HSE06 run on fluorite CaF2, Ca-site Y neighboring Ca-site La (remark: shallow levels aren't counted) finished: q_max (most positive stable charge) = 2 e
r2SCAN+rVV10 run on Hg0.75Mn0.25Se [F-43m], disordered solid solution finished: atomic volume = 28 Å³/atom